Calculated properties

Hf5Nb3C8 [P4/mmm] | DFT (PBEsol) | cell length a: 3.214 Å | unit-cell parameter c: 18.18 Å